{"compound": "RuSn2", "space_group": "Fm-3m", "method": "HSE12s", "theoretical E_g [eV]": 0.00}
{"compound": "Co₂CuFeLa₄Ge₈", "space_group": "Cm", "system": "P = 7.5 GPa", "method": "DFT (PBEsol)", "theoretical E_g [eV]": 0.00}
{"compound": "CdAg₂SiSe₄", "space_group": "I-42m", "method": "DFT (r2SCAN)", "theoretical E_g [eV]": 0.76}
{"compound": "Au₂InSb", "space_group": "P-1", "method": "hybrid DFT (HSE06)", "theoretical E_g [eV]": 0.00}
{"compound": "SnAlAuSe₄", "space_group": "I-4", "method": "hybrid DFT (HSE06)", "theoretical E_g [eV]": 1.51}
{"compound": "MgHg₂Te₃", "space_group": "I4/mmm", "method": "hybrid DFT (HSE06)", "theoretical E_g [eV]": 0.00}
{"compound": "Hf₂OCl₅", "space_group": "I4/mmm", "system": "-2% equibiaxial strain in (001)", "method": "hybrid DFT (HSE06)", "theoretical E_g [eV]": 0.00}
{"compound": "Ru₅TaSi₄", "space_group": "P4/mmm", "method": "HISS", "theoretical E_g [eV]": 0.00}
{"compound": "CdLiI₃", "space_group": "C2/m", "system": "uniaxial strain ∥ [100]: +1.6%, transverse dimensions constant", "method": "HSE06+D3", "theoretical E_g [eV]": 3.66}
{"compound": "CaSrBa₂P₂O", "space_group": "Cmcm", "method": "hybrid DFT (HSE06)", "theoretical E_g [eV]": 1.24}
{"compound": "MgIn2ZnSn2", "space_group": "Ibam", "method": "hybrid DFT (HSE06)", "theoretical E_g [eV]": 0.00}
{"compound": "ordered ScSe₀.₂S₀.₈", "space_group": "R-3m", "method": "hybrid DFT (HSE06)", "theoretical E_g [eV]": 0.00}
{"compound": "CaIrAlO6", "space_group": "P-31c", "method": "hybrid DFT (HSE06)", "theoretical E_g [eV]": 0.00}
{"compound": "V₂La₂C₃", "space_group": "C2/m", "method": "DFT (LDA)", "theoretical E_g [eV]": 0.00}
{"compound": "WNb", "space_group": "Amm2", "system": "under uniaxial strain of +1.6% in the [001] direction", "method": "DFT (r2SCAN)", "theoretical E_g [eV]": 0.00}
{"compound": "FrRbMnF5", "space_group": "Pmmm", "method": "Hartree-Fock", "theoretical E_g [eV]": 15.17}
{"compound": "PtRu₃", "space_group": "Imm2", "method": "PBEsol+DMFT", "theoretical E_g [eV]": 0.00}
{"compound": "NbZnLaSrO₆", "space_group": "P1", "method": "hybrid DFT (HSE06)", "theoretical E_g [eV]": 4.96}
{"compound": "In₃Pd₄Y₂", "space_group": "P-3m1", "method": "LDA (VWN)", "theoretical E_g [eV]": 0.00}
{"compound": "HfSi₂O₆", "space_group": "C222", "system": "P = 5 GPa", "method": "r²SCAN0", "theoretical E_g [eV]": 7.76}
{"compound": "BiSc₇O₄S₈", "space_group": "I4mm", "method": "hybrid DFT (HSE06)", "remark": "doubtful", "theoretical E_g [eV]": 0.23}
{"compound": "IrNb", "space_group": "P4/mmm", "system": "-2.4% equibiaxial strain in (100)", "measured": "unstrained IrNb (phase not stated): band gap 0 eV (a metal, no gap)", "method": "MS2", "theoretical E_g [eV]": 0.00}
{"compound": "ZnCo₂W", "space_group": "P4/mmm", "method": "PBEsol+DMFT", "theoretical E_g [eV]": 0.00}
{"compound": "AlSe", "space_group": "P6₃mc", "system": "constrained to the GaSe lattice", "method": "RS-DDH", "theoretical E_g [eV]": 1.89}
{"compound": "Al₂Hf₂C", "space_group": "R-3m", "method": "rMS-RPBEl", "theoretical E_g [eV]": 0.00}
{"compound": "NiPtCo₃Ru₅", "space_group": "P4mm", "system": "constrained to the Fe₅Co₃PtNi lattice", "method": "DFT (PBEsol)", "theoretical E_g [eV]": 0.00}
{"compound": "thortveitite-type Sc2Ge2O7", "space_group": "C2/m", "system": "at 3 GPa", "method": "hybrid DFT (HSE06)", "theoretical E_g [eV]": 6.50}
{"compound": "C₄H₄N₈", "space_group": "P2₁/c", "system": "P = 2 GPa", "method": "HSE06+D3(BJ)", "theoretical E_g [eV]": 3.26}
{"compound": "ordered In₀.₇₅Ga₀.₂₅Te₀.₅Se₀.₅", "space_group": "R3m", "method": "r²SCAN+D3(BJ)", "theoretical E_g [eV]": 0.28}
{"compound": "Ni₂NpGe₂", "space_group": "P4/mmm", "method": "DFT (r2SCAN)", "theoretical E_g [eV]": 0.00}
{"compound": "TaBiO₄", "space_group": "I4₁/amd", "measured": "TaBiO4 (phase not stated): band gap 2.7 eV", "method": "MS0", "theoretical E_g [eV]": 3.10}
{"compound": "Ga₄V₅", "space_group": "I4/mmm", "system": "+0.75% equibiaxial strain in (001)", "method": "DFT (PBEsol)", "theoretical E_g [eV]": 0.00}